Computed values

Ru(0001)-(2×2) with 0.25 ML of O in hcp sites, surface O atom (bonded to 2 Ru, and to Si of the adsorbate; 0.6 Å above the adsorbate-free surface's top heavy atom) beside reacted SiH2Cl2 (split into ClHSi (on O and Ru), H (on Ru) and Cl (on Ru)), coverage 0.99 per nm² by r²SCAN+rVV10 (remark: other products may be lower) -> d_min(O–Ru) 2.14 Å, longest O-Ru bond distance 2.32 Å, r(O_surf–Si_ads) 1.66 Å